compound	theory	remark	result
a-S-As (16 at.% As, balance S)	r²SCAN+rVV10	a learned potential made the glass	constant-volume specific heat (harmonic approximation, 100 K) 0.341 J/g·K; constant-volume specific heat (harmonic approximation, 150 K) 0.437 J/g·K; constant-volume specific heat (harmonic approximation, 200 K) 0.500 J/g·K; constant-volume specific heat (harmonic approximation, 250 K) 0.540 J/g·K; constant-volume specific heat (harmonic approximation, 300 K) 0.566 J/g·K; constant-volume specific heat (harmonic approximation, 400 K) 0.595 J/g·K
amorphous tantalum barium zirconium germanium oxide (Ba/(Ta+Ba+Zr+Ge) = 0.15, Zr/(Ta+Ba+Zr+Ge) = 0.13, Ge/(Ta+Ba+Zr+Ge) = 0.1)	r²SCAN+rVV10	a learned potential made the glass	constant-volume specific heat (harmonic approximation, 100 K) 0.142 J/g·K; constant-volume specific heat (harmonic approximation, 150 K) 0.204 J/g·K; constant-volume specific heat (harmonic approximation, 200 K) 0.252 J/g·K; constant-volume specific heat (harmonic approximation, 250 K) 0.288 J/g·K; constant-volume specific heat (harmonic approximation, 300 K) 0.316 J/g·K; constant-volume specific heat (harmonic approximation, 400 K) 0.352 J/g·K
a-Si-C-H-O (26 at.% C, 24 at.% H and 6 at.% O, balance Si, 2.116 g/cm3)	r²SCAN+rVV10	a learned potential made the glass	constant-volume specific heat (harmonic approximation, 500 K) 1.11 J/g·K; constant-volume specific heat (harmonic approximation, 600 K) 1.19 J/g·K
a-Zr-Si-Hf-O (cation ratio Zr:Si:Hf = 49:35:16)	r²SCAN+rVV10	a learned potential made the glass	constant-volume specific heat (harmonic approximation, 100 K) 0.174 J/g·K; constant-volume specific heat (harmonic approximation, 150 K) 0.270 J/g·K; constant-volume specific heat (harmonic approximation, 200 K) 0.348 J/g·K; constant-volume specific heat (harmonic approximation, 250 K) 0.407 J/g·K; constant-volume specific heat (harmonic approximation, 300 K) 0.454 J/g·K; constant-volume specific heat (harmonic approximation, 400 K) 0.517 J/g·K
a-Ta-Nb-O (cation ratio Ta:Nb = 54:46)	r²SCAN+rVV10	a learned potential made the glass; the cells have voids	constant-volume specific heat (harmonic approximation, 100 K) 0.152 J/g·K; constant-volume specific heat (harmonic approximation, 150 K) 0.225 J/g·K; constant-volume specific heat (harmonic approximation, 200 K) 0.282 J/g·K; constant-volume specific heat (harmonic approximation, 250 K) 0.325 J/g·K; constant-volume specific heat (harmonic approximation, 300 K) 0.357 J/g·K; constant-volume specific heat (harmonic approximation, 400 K) 0.400 J/g·K
amorphous aluminum lithium strontium oxide (Li/(Al+Li+Sr) = 0.2, Sr/(Al+Li+Sr) = 0.19)	r²SCAN+rVV10	a learned potential made the glass	constant-volume specific heat (harmonic approximation, 500 K) 0.875 J/g·K; constant-volume specific heat (harmonic approximation, 600 K) 0.915 J/g·K
amorphous gallium magnesium oxide (Ga0.91Mg0.09O1.455)	r²SCAN+rVV10	a learned potential made the glass	constant-volume specific heat (harmonic approximation, 100 K) 0.205 J/g·K; constant-volume specific heat (harmonic approximation, 150 K) 0.312 J/g·K; constant-volume specific heat (harmonic approximation, 200 K) 0.396 J/g·K; constant-volume specific heat (harmonic approximation, 250 K) 0.460 J/g·K; constant-volume specific heat (harmonic approximation, 300 K) 0.508 J/g·K; constant-volume specific heat (harmonic approximation, 400 K) 0.571 J/g·K
amorphous Hf79Si21 oxynitride with 7% N	r²SCAN+rVV10	a learned potential made the glass	constant-volume specific heat (harmonic approximation, 100 K) 0.123 J/g·K; constant-volume specific heat (harmonic approximation, 150 K) 0.183 J/g·K; constant-volume specific heat (harmonic approximation, 200 K) 0.231 J/g·K; constant-volume specific heat (harmonic approximation, 250 K) 0.268 J/g·K; constant-volume specific heat (harmonic approximation, 300 K) 0.297 J/g·K; constant-volume specific heat (harmonic approximation, 400 K) 0.335 J/g·K
a-(In0.78Ga0.22)2O3	r²SCAN+rVV10	a learned potential made the glass	constant-volume specific heat (harmonic approximation, 500 K) 0.439 J/g·K; constant-volume specific heat (harmonic approximation, 600 K) 0.452 J/g·K
amorphous tin indium germanium oxide (In/(Sn+In+Ge) = 0.35, Ge/(Sn+In+Ge) = 0.16)	r²SCAN+rVV10	a learned potential made the glass	constant-volume specific heat (harmonic approximation, 100 K) 0.162 J/g·K; constant-volume specific heat (harmonic approximation, 150 K) 0.241 J/g·K; constant-volume specific heat (harmonic approximation, 200 K) 0.302 J/g·K; constant-volume specific heat (harmonic approximation, 250 K) 0.348 J/g·K; constant-volume specific heat (harmonic approximation, 300 K) 0.383 J/g·K; constant-volume specific heat (harmonic approximation, 400 K) 0.426 J/g·K
Co-B-Ta-Fe amorphous alloy (24 at.% B, 20 at.% Ta and 15 at.% Fe, balance Co)	r2SCAN	a learned potential made the glass	constant-volume specific heat (harmonic approximation, 100 K) 0.160 J/g·K; constant-volume specific heat (harmonic approximation, 150 K) 0.220 J/g·K; constant-volume specific heat (harmonic approximation, 200 K) 0.257 J/g·K; constant-volume specific heat (harmonic approximation, 250 K) 0.281 J/g·K; constant-volume specific heat (harmonic approximation, 300 K) 0.297 J/g·K; constant-volume specific heat (harmonic approximation, 400 K) 0.317 J/g·K
amorphous Fe77B16Si7	r2SCAN	a learned potential made the glass	constant-volume specific heat (harmonic approximation, 100 K) 0.235 J/g·K; constant-volume specific heat (harmonic approximation, 150 K) 0.337 J/g·K; constant-volume specific heat (harmonic approximation, 200 K) 0.398 J/g·K; constant-volume specific heat (harmonic approximation, 250 K) 0.436 J/g·K; constant-volume specific heat (harmonic approximation, 300 K) 0.461 J/g·K; constant-volume specific heat (harmonic approximation, 400 K) 0.489 J/g·K
amorphous Si29Se40Te31	r²SCAN+rVV10	a learned potential made the glass	constant-volume specific heat (harmonic approximation, 100 K) 0.195 J/g·K; constant-volume specific heat (harmonic approximation, 150 K) 0.235 J/g·K; constant-volume specific heat (harmonic approximation, 200 K) 0.260 J/g·K; constant-volume specific heat (harmonic approximation, 250 K) 0.276 J/g·K; constant-volume specific heat (harmonic approximation, 300 K) 0.286 J/g·K; constant-volume specific heat (harmonic approximation, 400 K) 0.297 J/g·K
amorphous hafnium strontium zirconium oxide (Sr/(Hf+Sr+Zr) = 0.3, Zr/(Hf+Sr+Zr) = 0.19)	r²SCAN+rVV10	a learned potential made the glass	constant-volume specific heat (harmonic approximation, 100 K) 0.148 J/g·K; constant-volume specific heat (harmonic approximation, 150 K) 0.214 J/g·K; constant-volume specific heat (harmonic approximation, 200 K) 0.264 J/g·K; constant-volume specific heat (harmonic approximation, 250 K) 0.300 J/g·K; constant-volume specific heat (harmonic approximation, 300 K) 0.326 J/g·K; constant-volume specific heat (harmonic approximation, 400 K) 0.359 J/g·K
amorphous hafnium lanthanum zirconium oxide (La/(Hf+La+Zr) = 0.38, Zr/(Hf+La+Zr) = 0.09)	r²SCAN+rVV10	a learned potential made the glass	constant-volume specific heat (harmonic approximation, 100 K) 0.137 J/g·K; constant-volume specific heat (harmonic approximation, 150 K) 0.198 J/g·K; constant-volume specific heat (harmonic approximation, 200 K) 0.244 J/g·K; constant-volume specific heat (harmonic approximation, 250 K) 0.277 J/g·K; constant-volume specific heat (harmonic approximation, 300 K) 0.301 J/g·K; constant-volume specific heat (harmonic approximation, 400 K) 0.330 J/g·K
amorphous aluminum lanthanum titanium oxide (La/(Al+La+Ti) = 0.16, Ti/(Al+La+Ti) = 0.11)	r²SCAN+rVV10	a learned potential made the glass	constant-volume specific heat (harmonic approximation, 100 K) 0.202 J/g·K; constant-volume specific heat (harmonic approximation, 150 K) 0.332 J/g·K; constant-volume specific heat (harmonic approximation, 200 K) 0.444 J/g·K; constant-volume specific heat (harmonic approximation, 250 K) 0.534 J/g·K; constant-volume specific heat (harmonic approximation, 300 K) 0.604 J/g·K; constant-volume specific heat (harmonic approximation, 400 K) 0.698 J/g·K
amorphous titanium yttrium oxide (Ti0.88Y0.12O1.94)	r²SCAN+rVV10	a learned potential made the glass	constant-volume specific heat (harmonic approximation, 100 K) 0.231 J/g·K; constant-volume specific heat (harmonic approximation, 150 K) 0.376 J/g·K; constant-volume specific heat (harmonic approximation, 200 K) 0.492 J/g·K; constant-volume specific heat (harmonic approximation, 250 K) 0.578 J/g·K; constant-volume specific heat (harmonic approximation, 300 K) 0.642 J/g·K; constant-volume specific heat (harmonic approximation, 400 K) 0.724 J/g·K
a-IGZO (In:Ga:Zn = 56:24:20)	r²SCAN+rVV10	a learned potential made the glass	constant-volume specific heat (harmonic approximation, 100 K) 0.185 J/g·K; constant-volume specific heat (harmonic approximation, 150 K) 0.266 J/g·K; constant-volume specific heat (harmonic approximation, 200 K) 0.327 J/g·K; constant-volume specific heat (harmonic approximation, 250 K) 0.371 J/g·K; constant-volume specific heat (harmonic approximation, 300 K) 0.404 J/g·K; constant-volume specific heat (harmonic approximation, 400 K) 0.444 J/g·K
amorphous Ta66Nb18Zr11La5 oxide	r²SCAN+rVV10	a learned potential made the glass	constant-volume specific heat (harmonic approximation, 500 K) 0.389 J/g·K; constant-volume specific heat (harmonic approximation, 600 K) 0.403 J/g·K
amorphous zirconium hafnium tantalum oxide (Zr0.76Hf0.14Ta0.1O2.05)	r²SCAN+rVV10	a learned potential made the glass	constant-volume specific heat (harmonic approximation, 100 K) 0.153 J/g·K; constant-volume specific heat (harmonic approximation, 150 K) 0.241 J/g·K; constant-volume specific heat (harmonic approximation, 200 K) 0.309 J/g·K; constant-volume specific heat (harmonic approximation, 250 K) 0.359 J/g·K; constant-volume specific heat (harmonic approximation, 300 K) 0.396 J/g·K; constant-volume specific heat (harmonic approximation, 400 K) 0.442 J/g·K
amorphous zirconium tantalum lutetium oxide (Ta/(Zr+Ta+Lu) = 0.21, Lu/(Zr+Ta+Lu) = 0.07)	r²SCAN+rVV10	a learned potential made the glass	constant-volume specific heat (harmonic approximation, 100 K) 0.155 J/g·K; constant-volume specific heat (harmonic approximation, 150 K) 0.239 J/g·K; constant-volume specific heat (harmonic approximation, 200 K) 0.305 J/g·K; constant-volume specific heat (harmonic approximation, 250 K) 0.353 J/g·K; constant-volume specific heat (harmonic approximation, 300 K) 0.389 J/g·K; constant-volume specific heat (harmonic approximation, 400 K) 0.434 J/g·K
amorphous aluminum silicon zirconium oxide (Si/(Al+Si+Zr) = 0.38, Zr/(Al+Si+Zr) = 0.12)	r²SCAN+rVV10	a learned potential made the glass	constant-volume specific heat (harmonic approximation, 500 K) 0.888 J/g·K; constant-volume specific heat (harmonic approximation, 600 K) 0.939 J/g·K
amorphous zirconium aluminum titanium oxide (Zr0.77Al0.12Ti0.11O1.94)	r²SCAN+rVV10	a learned potential made the glass	constant-volume specific heat (harmonic approximation, 500 K) 0.592 J/g·K; constant-volume specific heat (harmonic approximation, 600 K) 0.613 J/g·K
amorphous Si15Ge12Se73	r²SCAN+rVV10	a learned potential made the glass	constant-volume specific heat (harmonic approximation, 100 K) 0.220 J/g·K; constant-volume specific heat (harmonic approximation, 150 K) 0.269 J/g·K; constant-volume specific heat (harmonic approximation, 200 K) 0.297 J/g·K; constant-volume specific heat (harmonic approximation, 250 K) 0.314 J/g·K; constant-volume specific heat (harmonic approximation, 300 K) 0.324 J/g·K; constant-volume specific heat (harmonic approximation, 400 K) 0.336 J/g·K